We ran HSE06 on a neutral O vacancy in SrLa2RuO6 in R-3 (30-atom cell, from the pure elements) and found that its defect formation enthalpy ΔH$_{f}$ is 4.26 eV.
When the neutral N vacancy (site 1 of 4) in monoclinic YSc$_{4}$GaN$_{6}$ in P2/m, no. 10 (24-atom cell, from the pure elements) is calculated with PBEsol, the defect formation enthalpy ΔH$_{f}$ is 2.56 eV.
We ran PBEsol on the neutral Ru vacancy in tetragonal SrLaRu$_{2}$Si$_{2}$ in P4mm, no. 99 (24-atom cell, from the pure elements) and found that its defect formation enthalpy ΔH$_{f}$ is 2.20 eV.
When a neutral As vacancy (site 1 of 2) in In3PAs2 in P63mc (36-atom cell, from the pure elements) is calculated with LDA (remark: doubtful: it includes the strain energy of another functional's geometry), the defect formation enthalpy ΔH$_{f}$ is 2.57 eV.
When the neutral Rh self-interstitial in trigonal Zr$_{6}$RhSb$_{2}$ in P31m, no. 157 (27-atom cell, from the pure elements) is calculated with r2SCAN, the defect formation enthalpy ΔH$_{f}$ is 1.42 eV.
When a neutral Nb antisite on the Al site (next to 6 Al and 6 Nb) in hexagonal TiNbAlN in P$\bar{6}$m2, no. 187 (32-atom cell, from the pure elements) is calculated with PBEsol, the defect formation enthalpy ΔH$_{f}$ is 1.09 eV.
We ran r2SCAN on the neutral Cu vacancy (site 1 of 6) in trigonal Ag$_{2}$Cu$_{3}$In in P3m1, no. 156 (48-atom cell, from the pure elements) (remark: doubtful) and found that its defect formation enthalpy ΔH$_{f}$ is 0.36 eV.
We ran r2SCAN+SOC on a neutral Al antisite on the Ag site in tetragonal Ca$_{2}$AgAl$_{7}$ in P4mm, no. 99 (40-atom cell, from the pure elements) (remark: doubtful: it includes the strain energy of another functional's geometry) and found that its defect formation enthalpy ΔH$_{f}$ is 0.49 eV.
We ran rMS-RPBEl on the neutral Al self-interstitial in hexagonal Sc$_{3}$PtGa$_{2}$Al$_{3}$ in P$\bar{6}$2m, no. 189 (27-atom cell, from the pure elements) (remark: doubtful: it includes the strain energy of another functional's geometry) and found that its defect formation enthalpy ΔH$_{f}$ is 4.13 eV.
We ran r2SCAN on the neutral Cl vacancy (site 1 of 2) in rhombohedral Li$_{2}$AgBiCl$_{6}$ in R3, no. 146 (30-atom cell, from the pure elements) and found that its defect formation enthalpy ΔH$_{f}$ is 2.98 eV.
We ran PBEsol on a neutral Al vacancy (next to 4 Ag and 8 Al) in AgAl in C2/m (24-atom cell, Ag-rich) and found that its defect formation enthalpy ΔH$_{f}$ is 0.82 eV.
We ran rev-vdW-DF2 on a neutral S-on-Se antisite (site 1 of 4) in Hf2TiS2Se4 in P3m1 (36-atom cell, from the pure elements) and found that its defect formation enthalpy ΔH$_{f}$ is -0.42 eV.
We ran PET-OMat-S (machine-learned potential) on the neutral Au vacancy in trigonal AuAg in P$\bar{3}$m1, no. 164 (36-atom cell, Au-rich) and found that its defect formation enthalpy ΔH$_{f}$ is 0.54 eV.
When a neutral Cd-on-Sb antisite in NaCdSb in P4/nmm (24-atom cell, from the pure elements) is calculated with HSE06 (remark: doubtful: it includes the strain energy of another functional's geometry), the defect formation enthalpy ΔH$_{f}$ is 1.84 eV.
When the neutral Y vacancy in tetragonal YFeC in P4$_{2}$/mmc, no. 131 (24-atom cell, from the pure elements) is calculated with MACE-MPA-0 (machine-learned potential), the defect formation enthalpy ΔH$_{f}$ is 4.18 eV.
When the neutral Ta vacancy in tetragonal Hf$_{2}$TaGe$_{2}$ in P4/mbm, no. 127 (30-atom cell, from the pure elements) is calculated with LDA (remark: doubtful: it includes the strain energy of another functional's geometry), the defect formation enthalpy ΔH$_{f}$ is 2.72 eV.
When a neutral Sb antisite on the I site in monoclinic SbTeI in C2/m, no. 12 (36-atom cell, from the pure elements) is calculated with r2SCAN+D3(BJ), the defect formation enthalpy ΔH$_{f}$ is 2.47 eV.
When the neutral Sb vacancy in monoclinic SbSe in C2/m, no. 12 (36-atom cell, Sb-rich) is calculated with HSE06+D3(BJ) (remark: doubtful: it includes the strain energy of another functional's geometry), the defect formation enthalpy ΔH$_{f}$ is 1.10 eV.
We ran r2SCAN on neutral H in an interstitial position in monoclinic Sc$_{3}$Pd$_{2}$Ge$_{4}$ in C2/m, no. 12 (27-atom cell, from the pure elements) and found that its defect formation enthalpy ΔH$_{f}$ is 0.38 eV.
When the neutral La vacancy (site 2 of 2) in monoclinic La$_{6}$CO$_{5}$ in C2/m, no. 12 (36-atom cell, from the pure elements) is calculated with HSE06 (remark: doubtful: it includes the strain energy of another functional's geometry), the defect formation enthalpy ΔH$_{f}$ is 2.05 eV.
When neutral H in an interstitial position in trigonal Mg$_{2}$Tl in P31m, no. 157 (54-atom cell, Mg-rich) is calculated with r2SCAN+SOC (remark: doubtful: it includes the strain energy of another functional's geometry), the defect formation enthalpy ΔH$_{f}$ is 0.16 eV.
We ran SOGGA on a neutral Se antisite on the Ag site (site 1 of 2) in tetragonal Ag$_{2}$CuAlSe$_{4}$ in I$\bar{4}$, no. 82 (32-atom cell, from the pure elements) (remark: doubtful: it includes the strain energy of another functional's geometry) and found that its defect formation enthalpy ΔH$_{f}$ is 0.59 eV.
We ran r2SCAN on a neutral Al antisite on the Ga site (site 1 of 2) in rhombohedral Ga$_{2}$Al$_{5}$As$_{7}$ in R3m, no. 160 (42-atom cell, from the pure elements) and found that its defect formation enthalpy ΔH$_{f}$ is -0.34 eV.
We ran HSE06 on a neutral vanadium antisite on the Nb site in tetragonal Nb$_{2}$VW in P4/mmm, no. 123 (32-atom cell, from the pure elements) (remark: not the ground state; doubtful: it includes the strain energy of another functional's geometry) and found that its defect formation enthalpy ΔH$_{f}$ is 0.21 eV.